{"compound": "α-cristobalite SiO2(101) with 4.9 single silanols per nm²", "system": "band of the Hf-Cl stretch of Cl bonded to Hf (the higher in wavenumber of 2 such; one mode per cell) at the reacting site after the step O-HfCl3* + N2H4 → O-HfCl2(NHNH2)* + HCl (earlier: HfCl4 binds at O-H and loses Cl as HCl), 1.6 nm² cell", "method": "rev-vdW-DF2", "remark": "not checked against measurements; the product may have lower forms; less sure, as it couples to atoms that were held", "IR band intensity per simulation cell (electric field along the surface normal) [km/mol]": 3.1}
{"compound": "amorphous Si3N4 with 4.3 NH2 and 4.3 NH per nm²", "system": "band of the rock of NH2 bonded to Si (the lower in wavenumber of 2 such; one mode per cell) at the reacting site after the step N-H* + Hf(NMe2)4 → N-Hf(NMe2)3* + HNMe2, 1.2 nm² cell", "method": "r2SCAN+rVV10", "remark": "not checked against measurements; one small patch, and a learned potential made the glass; the product may have lower forms", "IR band intensity per simulation cell (electric field along the surface normal) [km/mol]": 0.0}
{"compound": "bare molybdenum (110) substrate", "system": "band of the symmetric Mo-O stretch of O bonded to three Mo (one mode per cell) at the reacting site after the step OH* → O* + H* (earlier: OH is adsorbed alone), slab model with a cell area of 1.1 nm²", "method": "r2SCAN+rVV10", "remark": "not checked against measurements; the product may have lower forms", "IR band intensity per simulation cell (electric field along the surface normal) [km/mol]": 4.4}
{"compound": "hydroxylated (-111) face of monoclinic-phase HfO2 with singly coordinated OH at 2.3 nm⁻² and bridging OH at 2.3 nm⁻²", "system": "band of the antisymmetric Hf-O stretch of O bonded to three Hf and Mo (mixed with the Hf-O stretch of OH bonded to two Hf; the higher in wavenumber of 2 such; one mode per cell) at the reacting site after the step O-H* + MoF6 → O-MoF5* + HF, slab model with a cell area of 1.3 nm²", "method": "rev-vdW-DF2", "remark": "not checked against measurements; other bonds also changed, which the equation doesn't show; the product may have lower forms; less sure, as it couples to atoms that were held", "IR band intensity per simulation cell (electric field along the surface normal) [km/mol]": 8.0}
{"compound": "amorphous InGaZnO4 surface model (OH coverage = 6.9 nm⁻²)", "system": "band of the O-H stretch of hydrogen-bonded OH bonded to Al and In (one mode per cell) at the reacting site after the step O-AlCl2* + H2O → O-AlCl(OH)* + HCl (earlier: AlCl3 monomer binds at O-H and loses Cl as HCl), slab model with a cell area of 1.2 nm²", "method": "r2SCAN+rVV10", "remark": "not checked against measurements; one small patch, and a learned potential made the glass; noisy force constants; the product may have lower forms", "IR band intensity per simulation cell (electric field along the surface normal) [km/mol]": 110}
{"compound": "Si(001)-2×1 with all other surface sites capped by H", "system": "band of the bend of CH bonded to C and Si (the lower in wavenumber of 2 such; one mode per cell) at the reacting site after the step C2H2(g) → C2H2* (at the two atoms of one dimer (bare Si and bare Si)), slab model with a cell area of 2.4 nm²", "method": "GGA-PBEsol", "remark": "not checked against measurements; the product may have lower forms", "IR band intensity per simulation cell (electric field along the surface normal) [km/mol]": 0.0}